DFT results

At the r²SCAN level, InZn2MgAc in I-4m2 shows an absorption of a small sphere in water (400 to 700 nm) of 13 μm²/μm³ and an absorption of a small sphere in water (700 to 1350 nm) of 6.0 μm²/μm³.

At the r²SCAN+rVV10 level, La4PTe3 in R-3m shows an absorption of a small sphere in water (400 to 700 nm) of 11 μm²/μm³ and an absorption of a small sphere in water (700 to 1350 nm) of 24 μm²/μm³.